crystal  space group  system  method  remark  result  measured
HfPtSi₂(1 0 0) slab  Pmn2₁  8.2 Å thick film  DFT (PBEsol)  -  DOS within ~0.2 eV of EF 0.389 states/eV per atom  -
Ta₂GeTe  Imm2  -  DFT (PBE)  -  DOS within ~0.2 eV of EF 0.236 states/eV per atom; average electron speed at the Fermi level 3.772 10⁵ m/s  -
TiGa₃(1 1 1) slab  Pm3̄m  4.5 Å thick film  DFT-LDA  -  DOS within ~0.2 eV of EF 0.925 states/eV per atom  -
Hf₂TiN₃(0 0 1) slab  Immm  4.7 Å thick film  rev-vdW-DF2  -  DOS within ~0.2 eV of EF 0.730 states/eV per atom  -
Ag  Fm-3m  (111) surface, 7.0 Å film  WC  -  DOS within ~0.2 eV of EF 0.301 states/eV per atom  -
ZrTaC2  R-3m  (11-20) surface, 8.0 Å film  DFT (PBEsol)  -  DOS within ~0.2 eV of EF 0.286 states/eV per atom  -
Hf3Ge2  P4/mbm  (100) surface, 10.6 Å film  DFT (PBEsol)  -  DOS within ~0.2 eV of EF 0.868 states/eV per atom  -
B1 SiC  -  -  DFT-LDA  -  DOS within ~0.2 eV of EF 0.132 states/eV per atom  -
rocksalt InN(1 1 0) slab  -  10.0 Å thick film  DFT-LDA  -  DOS within ~0.2 eV of EF 0.161 states/eV per atom  -
Sc₂Pb  -  (101̄0)-oriented film, around 9 angstroms thick, outermost scandium swapped out for yttrium  WC  -  DOS within ~0.2 eV of EF 1.565 states/eV per atom  -
rhombohedral Bi(0001) slab  -  11.6 Å thick film  PBEsol+SOC  -  DOS within ~0.2 eV of EF 0.230 states/eV per atom  -
IrPtGeSi(0 1 0) slab  Pmc2₁  12.2 Å thick film  r2SCAN+SOC  -  DOS within ~0.2 eV of EF 0.189 states/eV per atom  -
W2Mo  I4/mmm  (001) surface, 18.9 Å film  DFT (PBEsol)  -  DOS within ~0.2 eV of EF 0.790 states/eV per atom  -
TiMo₃N₂(1 0 0) slab  Imm2  8.5 Å thick film  DFT (PBE)  -  DOS within ~0.2 eV of EF 0.793 states/eV per atom  -
CaAl₂Si₂  P3̄m1  -  PBE+D4  -  DOS within ~0.2 eV of EF 0.135 states/eV per atom  -
fluorite-type Al₂Cu(1 1 0) slab  Fm3̄m  4.0 Å thick film  rev-vdW-DF2  doubtful: the k-mesh, or the interpolation on it, may be too coarse  DOS within ~0.2 eV of EF 0.434 states/eV per atom  -
TiPtSi₂(1 0 0) slab  Pmn2₁  4.0 Å thick film  DFT-LDA  -  DOS within ~0.2 eV of EF 0.643 states/eV per atom  -
Li₃Cd(1 1 0) slab  Fm3̄m  7.0 Å thick film  PBEsol+D3  -  DOS within ~0.2 eV of EF 0.584 states/eV per atom  -
θ-TaN  P-6m2  (11-20) surface, 10.3 Å film  DFT-LDA  -  DOS within ~0.2 eV of EF 0.439 states/eV per atom  -
alpha-Fe  -  -  DFT-LDA  -  DOS within ~0.2 eV of EF 1.028 states/eV per atom; average electron speed at the Fermi level 4.065 10⁵ m/s; spin polarisation of the electronic states near the Fermi level 38.32 %; largest local spin magnetic moment μ_spin 2.013 Bohr magnetons  ordered moment = 2.18 μB (for Fe, net of 3d and 4s parts, neutron diffraction)
CaMnSi  P4/nmm  (100) surface, 9.7 Å film  DFT-LDA  -  DOS within ~0.2 eV of EF 0.799 states/eV per atom; spin polarisation of the electronic states near the Fermi level 4.04 %; largest local spin magnetic moment μ_spin 2.119 Bohr magnetons  -
hexagonal close-packed Mg  -  -  DFT (PBEsol)  -  DOS within ~0.2 eV of EF 0.376 states/eV per atom; average electron speed at the Fermi level 9.939 10⁵ m/s  -
Hf₂ZrWC₄  C2/m  -  DFT (PBEsol)  -  DOS within ~0.2 eV of EF 0.292 states/eV per atom  -
ThPd₂Si₂(1 0 0) slab  I4/mmm  10.4 Å thick film  r2SCAN meta-GGA  -  DOS within ~0.2 eV of EF 0.619 states/eV per atom  -